With DFT-r2SCAN, we obtain for monoclinic AuAsO4 (C2/c) a slope of ω(P) for the highest-energy phonon of 3.4 cm-1/GPa, a mode Grüneisen parameter γ of the highest optical phonon of 0.08, a minimum mode Grüneisen parameter for frequencies at or above 50 cm-1 of -0.9 and a bulk modulus of 21 GPa.

Calculations on orthorhombic AgTa3O8 (Ibam) with DFT-r2SCAN yield an Ag RMS displacement per axis at 298 K of 0.125 Å, a Ta RMS displacement per axis at 298 K of 0.058 Å and an O RMS displacement per axis at 298 K of 0.079 Å.

Calculations on CuPt-ordered InGaAs2 (at 300 K) with r2SCAN+rVV10 yield a κ_ph of 20 W m⁻¹ K⁻¹, a lattice contribution to thermal conductivity in the isotopically pure limit of 20 W m⁻¹ K⁻¹, a polycrystalline lattice thermal conductivity (100 nm grain size) of 8.5 W m⁻¹ K⁻¹, a phononic thermal diffusivity of 13 mm²/s, a C_V per unit volume of 1.54 MJ/(m³ K) and a heat-capacity-weighted phonon–phonon linewidth in per cent of frequency of 0.79. When In0.5Ga0.5As (alloy, F-43m) is measured, the thermal conductivity is 0.05 W/(cm K) (polycrystal, lattice part, minimum of the alloy series).

Calculations on tetragonal Ca4BiSbO (I4mm) with DFT-HSE06 yield an ε_∞ of 7.88, a refraction index of 2.81, a birefringence of 0.093, a below-gap reflectance of 0.225 and an α_e of 29.9 Å³ per formula unit.